DFT results

When the (001) orthorhombic nickel monosilicide surface [#62] (8.4 Å film) is calculated with GGA-PBEsol (remark: doubtful: it includes the strain energy of another functional's geometry), the γ_surf is 2.17 J m⁻².